Simulation summary

* methylated amorphous SiO2 as a model for SiOCH, with 2.8 Si–CH3 nm⁻² and 1.4 OH nm⁻², HfCl4 adsorbed on a full inhibitor layer of acetic acid (bound by AcOH + OH* → C2H3O2* + H2O; 0.7 per nm²), in-plane cell area 1.45 nm²: r2SCAN+rVV10 (remark: not checked against measurements; one patch of a glass that a learned potential made; the slab may have a lower form) energy of molecular adsorption, with negative values meaning bound -0.99 eV
* Pt-doped Cu(100) (one substitutional dopant, site 3.6 Å below the surface): rev-vdW-DF2 vertical offset of Pt above the highest atoms of the clean substrate -3.53 angstrom, Pt off-centering distance 0.03 angstrom, Pt–Cu NN distance 2.59 angstrom, q_Bader(Pt) -0.64 e, greatest distance moved by a host atom 0.08 angstrom
* 2H-AlN, C substituting for Al, charge -2, spin 1/2, about Cs symmetry, nucleus: N with 4 Al at 1.80 to 2.16 Å, 2.78 Å from the atom with the most spin: r2SCAN on HSE06 geometries (remark: this charge is never the stable one) CQ(¹⁴N) -0.41 MHz, local spin population from Voronoi analysis 0.048 electrons
* substitutional nitrogen impurity (N_O) in an amorphous oxide of In and Ga in the atomic ratio 2:1, O site originally coordinated by two Ga (1.92, 1.93 Å) and two In (2.12, 2.17 Å), Fermi level at the CBM, relative to ½N2 and ½O2: r2SCAN (remark: a learned potential made the glass; not checked against measurements, and a related check on crystals missed; a single hole may be bound too weakly; one site in one model) formation energy in charge state 0 5.04 eV
* F transfer from adsorbed TiF2 to the Si/Ti-terminated C54-TiSi2(131) surface (unit cell with a < b < c) to give TiF* and F*: optB88-vdW//rev-vdW-DF2 (remark: the same calculation in rev-vdW-DF2 missed its lab check; the saddle has no imaginary mode on a rigid slab; the surface itself rearranges) Ea from the adsorbed reactant 1.11 eV
* one phosphorus atom incorporated on the nickel sublattice of NiAl at 4.3 Å below the aluminum-terminated (100) face: RPBE on rescaled rev-vdW-DF2 geometries (remark: the same calculation in rev-vdW-DF2 missed its lab check on pure metals; the clean slab may be magnetic) formation energy of substitutional P on the Ni site relative to PH3(g) − 3/2 H2(g) and ferromagnetic Ni(s) 2.36 eV
* bixbyite In2O3 (space group Ia-3), Ni on In's site, charge 0, spin 1/2, on the In site with 6 O at a mean 2.18 Å, about Ci symmetry, nucleus: In with 6 O at 2.12 to 2.24 Å, 3.79 Å from the atom with the most spin, mean of 2 alike: r2SCAN on HSE06 geometries (remark: the isotropic part lacks core polarization) Fermi contact hyperfine parameter a of ¹¹⁵In 21.8 MHz, ¹¹⁵In anisotropic HF coupling A_aniso (A∥ = A_iso + 2A_aniso) -0.29 MHz
* subsurface interstitial H under the Sc-terminated ScSi(010) surface, axes c < a < b, 1.7 H atoms/nm², most stable site up to 2.15 Å deep: rev-vdW-DF2 (remark: this method missed its lab check on pure metals) absorption energy of H relative to ½ H2(g) (negative = exothermic) 0.41 eV, relative energy vs. surface H 0.74 eV
* the gas-phase dissociation InBr3(SMe2) → InBr3 + Me2S: PBE0-D3(BJ)//ωB97X-D3(BJ) (remark: not checked against measurements) BDE(0 K) 1.13 eV
* initially bare W(110), after adsorbing 28.3 F per nm², reaction 1/2 F2(g) → F(surface), 0.85 nm² cell: r2SCAN+rVV10 (remark: this method missed its lab check; a rebuilt layer, which a real surface needn't reach) coverage-averaged reaction energy, 0 → this coverage -3.75 eV, mean energy change of the reaction on going from 21.2 nm⁻² to this coverage -3.35 eV
* an isolated pair of neutral Rh and Cd atoms, lowest electronic state found, head-on collision, by centre-of-mass energy: scalar-relativistic CCSD(T) (remark: not checked against measurements) r_min(E = 1 eV) 2.076 angstrom, r_min(E = 3 eV) 1.942 angstrom, r_min(E = 10 eV) 1.725 angstrom, r_min(E = 30 eV) 1.482 angstrom, r_min(E = 100 eV) 1.199 angstrom, r_min(E = 300 eV) 0.942 angstrom
* a-In-Zn-O (cation ratio In:Zn = 1:3), Zn atom (neighbours O at 2.00, 2.05, 2.05 and 2.06 Å; nearest metal Zn at 2.59 Å; 2.32 Å from the defect) at an O vacancy (charge +1; the missing O was bonded to 2 In and 2 Zn; nearest metals Zn at 1.8 Å, Zn at 2.3 Å, In at 2.4 Å, In at 2.6 Å and Zn at 2.8 Å): r2SCAN (remark: a learned potential made the glass; it may ionize in a larger cell; this form is never the stable one in HSE06) atomic s spin population ρs in the PAW sphere 0.019 electrons, p-orbital spin population in the atom's PAW sphere 0.019 electrons, d spin density integrated over the atom's PAW sphere 0.016 electrons
* diamond (C), substitutional Bi impurity, N_defect = 1e20 cm^-3, charge state +1, free-carrier scattering omitted: PBEsol (partly with r2SCAN force constants) + T-matrix and Boltzmann transport (remark: the same calculation in r2SCAN missed its lab check on dopants that give free carriers; from a small supercell, whose images affect the defect strongly) relative reduction in κph (300 K) 82 %, 300 K thermal resistivity rise due to defects 2.0 m K/kW
* zincite (ZnO), Mg interstitial defect, dopant-favourable growth limit, μ_Mg − μ_Mg(elemental) = -2.66 eV: r2SCAN with HSE06 band edges (remark: a lower state may be missing; not checked against measurements) E_f(q = +2, EF = E_VBM) -1.78 eV, formation energy with the Fermi level at midgap 0.76 eV
* Si(100)(2×1) saturated with one NH2/H pair per dimer (all NH2 on one side of the row), reaction Si-H* + aniline → Si-NHPh* + H2, lateral cell area 1.18 nm², under 10 Pa of gas: transition-state theory on optB88-vdW//r2SCAN+rVV10 (remark: r2SCAN+rVV10 missed its lab check on sticking probabilities; with estimated vibrations) log10 of the surface reaction rate constant relative to the adsorbed state, k in s⁻¹, T = 250 °C -6.5
* hydroxylated anatase TiO2(001) surface (4.7 terminal OH/nm²), surface O atom (bonded to Ti; accepting an H bond from N, accepting 2 H bonds from O; 0.3 Å below the adsorbate-free surface's top heavy atom) beside reacted SiMe3(NMe2) (turned into C5H16NSi (with H from the slab, with no bond to the surface)), 0.78 nm⁻² coverage: HSE06 ΔSCF on r2SCAN+rVV10 geometries (remark: its lab check passed, but had no case like this; the real surface's full reconstruction is left out; other products may be lower) oxygen 1s ionisation energy referred to the adsorbate-free surface's vacuum level after calibration against a single measured line 535.33 eV, O 1s core-level shift with respect to the substrate line -0.42 eV
* a free film of polar orthorhombic (Pmn21) HfO2, with water at a chemical potential of -1.5 eV from a free molecule's energy at 0 K, from bulk and surface energies alone: one-shot HSE06 on r2SCAN+rVV10 orbitals and geometries (remark: the same calculation in r2SCAN+rVV10 missed its lab check; rough under about 2 nm) thickness below which it is more stable than the monoclinic (P21/c) phase (at that phase's density) 1.0 nm
* Pt(111) (clean surface), C atom (in C9H9O3Ru; bonded to 2 H and C, and to Pt of the surface) of the adsorbed product of the step Ru(dmbd)(CO)3 → C9H9O3Ru* + H* (Ru(dmbd)(CO)3 dissociates at a C-H bond of one of the diene's methyls; dmbd = 2,3-dimethylbutadiene), 0.94 nm⁻² coverage: RPBE ΔSCF on r2SCAN+rVV10 geometries (remark: not checked against measurements; the program warned about the relaxation's electronic state; the product may have lower forms) core-level C 1s binding-energy shift (relative to C bonded to 2 H, C and Ru in gaseous Ru(dmbd)(CO)3, after adding the adsorbate-free surface's work function) -0.58 eV
* amorphous InGaZnO4 (cooled at 270 K/ps), Ga atom (bonded to 4 O; 3.62 Å from the defect) at an O vacancy holding one H (charge +1; as H on metal; the missing O was bonded to 2 In and 2 Ga; nearest metals Ga at 1.8 Å, In at 2.1 Å, Ga at 2.3 Å, In at 2.5 Å and In at 3.6 Å): r2SCAN (remark: not checked against measurements; a learned potential made the glass; without the cell's charged background, about 0.2 eV higher per unit of positive charge; with the core hole its sign may differ) ΔEB(Ga 1s, initial state) with respect to the pristine-film Ga average 0.65 eV, initial-state contribution to the Ga 1s binding energy shift, referenced to the same atom with no defect present 0.02 eV
* *CH3C(O)CC(CH)O → *CH2C(O)CC(CH)O + *H over Mo(110): r2SCAN+rVV10//rev-vdW-DF2 (remark: not checked against measurements) reaction energy relative to isolated adsorbed species, without coadsorbate interactions -0.07 eV
* gaseous WF6(PMe3), name: hexafluoro(trimethylphosphine)tungsten: r2SCAN-D4//ωB97X-D3(BJ) (remark: not checked against measurements) vertical IP 9.89 eV, adiabatic ionization potential (cation consists of loosely bound fragments) 7.65 eV, vertical electron affinity (VEA) 1.06 eV, EA_ad (anion is a loosely bound fragment complex) 2.31 eV, VDE (anion optimizes to a loose complex of fragments) 3.26 eV
* zinc blende GaP, O-Zn pair (O_P–Zn_Ga), total magnetic moment 1 μB for q = -1 and 0 μB for q = -2: HSE06 (remark: one charge is never the lowest (negative U); the pair isn't bound at some charges; one vibration describes it poorly; such values missed their lab check) HR factor, q = -1, starting at the q = -2 geometry 73, ħΩ (charge -1, -1/-2 configuration coordinate) 16 meV, HR factor, q = -2, starting at the q = -1 geometry 22, ħΩ (charge -2, -1/-2 configuration coordinate) 19 meV, PL FWHM (0 K, hole capture, initial charge -2) 0.21 eV
* TaN (space group P-6m2, #187), structure type WC, [0001] tensile test with a constant 2 GPa equal triaxial tensile prestress, otherwise relaxed, stress and strain zeroed after prestressing: r2SCAN ρv² of the slowest elastic wave at 10% elongation 124.2 GPa, ρv² of the slowest elastic wave at 15% elongation 67.2 GPa
* HfZrO4 (space group Cmmm, #65), Br substituting for O, Wyckoff site 4g with 1 Hf and 2 Zr neighbors at an average distance of 2.10 Å: r2SCAN with HSE06 band edges + a polaron self-interaction correction (remark: the host's gap may be too narrow; this method missed its lab check) E(+1/0) - E_VBM 4.64 eV, E_CBM - E(+1/0) 0.66 eV